Simulation summary

Task: estimate the r2SCAN meta-GGA result for a Ge atom occupying a Si lattice site next to the O self-interstitial in α-quartz silicon(IV) oxide (charge -2, C1 symmetry, atom: the defect's O, with 1 Si and 1 Ge as neighbours).
Answer: bond angle Si-O-Ge 98 degrees